First-principles data

WS2 (space group P63/mmc) by rev-vdW-DF2 → heat of formation -0.99 eV/atom; vs measured: formation enthalpy -259.4 kJ/mol, or -0.8962 eV/atom (hexagonal, 298 K)
NaLiTaNbO6 (space group R3) by PW91 → heat of formation -2.77 eV/atom